| Compound | Space group | Case | Theory | Result |
|---|---|---|---|---|
| Cs2PbCrCl6 | Fm-3m | ferromagnetically ordered | DFT-HSE06 | theoretical bandgap 0.00 eV |
| TlOBr | Pmmn | on the lattice of TlOCl | r2SCAN+D3(BJ) | B0 61 GPa |
| PbZnSSe | R3m | - | DFT (LDA) | theoretical min. direct gap 1.007 eV |
| SiPdGe | Pnma | - | r2SCAN-L | mean density of states in a window of roughly ±0.4 eV centred on EF 0.277 states/eV per atom |